r²SCAN gives CaAg₂Ga₃ (C2/m) an energy of formation of -0.22 eV per atom.
r2SCAN+rVV10 gives Cs₁₁Tl₆Cl₂₉ (C2/m) an energy of formation of -1.71 eV per atom.
r²SCAN gives Y3PdSn2 (Pnma) an energy of formation of -0.92 eV per atom.
r2SCAN+rVV10 gives SrScBi₃ (Pbcm) an energy of formation of -0.69 eV per atom.
r2SCAN+rVV10 gives KBrCl3 (P1) an energy of formation of -1.02 eV per atom.
r²SCAN predicts that Zn (zinc) (C2/m) has an energy of formation of 0.01 eV per atom.
r²SCAN predicts that ordered CoAs₀.₂₅P₀.₇₅ (Pm) has an energy of formation of -0.41 eV per atom.
r²SCAN predicts that SrAgAl₆ (P4/mmm) has an energy of formation of -0.17 eV per atom.
r²SCAN predicts that Ca₃Pd₂Sn₃ (C2/m) has an energy of formation of -0.74 eV per atom.
r²SCAN gives Zr₆Ni₁₆Si₇ (Fm3̄m) an energy of formation of -0.79 eV per atom.
r²SCAN gives TiAuZn (P6̄m2) an energy of formation of -0.35 eV per atom.
r²SCAN gives Na₆BaO₄ (P4₂/nmc) an energy of formation of -1.58 eV per atom.
r²SCAN gives NaPdHg (Imma) an energy of formation of -0.32 eV per atom.
r²SCAN predicts that HfNiIrGa (I4̄m2) has an energy of formation of -0.69 eV per atom.
r2SCAN+U predicts that CrHfF₆ (I4/mmm) has an energy of formation of -3.54 eV per atom.
r²SCAN predicts that Ni4Pt2Ge (P1) has an energy of formation of -0.12 eV per atom.